## Sc2AlP3 (C222)
HSE06 hybrid DFT results
computed band gap: 2.3 eV

## tetragonal Co2ZnGe (P4/mmm, tetragonal)
PBEsol+DMFT results
computed band gap: 0.0 eV

## CuGa2Te4, slab model of the (101) surface, thickness ≈ 10 Å, indices referred to the ordered cell
HSE06 hybrid DFT results
computed band gap: 0.0 eV

## tetragonal MgZnO2(1 0 0) surface (P-4m2, tetragonal), t_film = 14.6 Å
DFT-LDA results
computed band gap: 1.7 eV
experimental value: Mg0.5Zn0.5O (alloy): band gap 4.5 eV (film)